alpha-cristobalite SiO₂ (101) surface carrying 4.9 × 10¹⁴ single silanols/cm², band of the antisymmetric N-C stretch of CH3 bonded to N (mixed with the rock of CH3 bonded to N; the lower in wavenumber of 2 such; one mode per cell) at the reacting site after the step O-H* + HfCp(NMe2)3 → O-Hf(C5H5)(NMe2)2* + HNMe2, lateral cell size 1.6 nm² by PBEsol (remark: the product may have lower forms) -> bond length averaged over the stretching bonds 1.463 Å
In_Hf near the a-HfO₂/a-In₃GaZn₂O₈ interface, d = 0.7 Å from interface 2 into a-HfO₂, local coordination 8 × O by HSE06 (remark: one site in one model; a metastable level; includes a wider rearrangement of the stack; involves a charge at which the stack's own anions bond to each other; this method missed its lab check; includes rebonding) -> configuration coordinate displacement ΔQ for the +1/0 transition 17.4 amu^½ Å
clean (0001) surface of cobalt, surface Co atom (bonded to 9 Co, and to I of the adsorbate; level with the adsorbate-free surface's top heavy atom; one of 10 alike) beside reacted SiI4 (split into Si (on Co) and 4 × I (on Co)), surface coverage 1.19 nm⁻² by RPBE ΔSCF on r²SCAN+rVV10 geometries (remark: its lab check passed, but had no case like this; its calibration, in a metal, may not carry over; other products may be lower; about the mean of a spin-split line) -> Co 2p3/2 core-level binding energy (CLBE, Fermi-level reference, aligned to one measured peak) 778.11 eV
alpha-quartz germanium dioxide in P3₁21, no. 152, complex of an oxygen vacancy and an aluminum atom occupying a germanium lattice site (VO–AlGe), charge 0, spin 1/2, about C1 symmetry, nucleus: O with 2 Ge at 1.74 to 1.78 Å, 1.78 Å from the atom with the most spin by HSE06 -> principal component of A(¹⁷O) with the smallest absolute value -6.07 MHz, ¹⁷O HFC principal value Aii (second largest in magnitude) -6.98 MHz, ¹⁷O HFC principal value Aii (greatest in magnitude) -72.8 MHz, core-polarisation term of the isotropic ¹⁷O HFCC 18.3 MHz